DFT results

Compound	Symmetry	System	Theory	Remark	Result
SrMg2Sn2	P4/nmm	neutral Sn-on-Mg antisite (5-fold site), 30-atom cell, from the pure elements	HSE	doubtful: it includes the strain energy of another functional's geometry	formation energy E_f 0.90 eV
BaRh2Zn2	I4/mmm	Cs substituting for Ba, 1 in 5	BEEF-vdW	doubtful: it includes the strain energy of another functional's geometry	substitution energy E_sub 2.78 eV
molybdenum diphosphide (MoP2)	Cmc21	silver substitutional on molybdenum, x_Ag = 12.5%	HSE	-	density of states within about 0.4 eV of the Fermi energy 0.165 states/eV per atom
LaCoPdSb2	P4/nmm	(110)-oriented surface, 9.0 Å thick film	GGA-PBEsol	-	surface energy σ 1.08 J/m2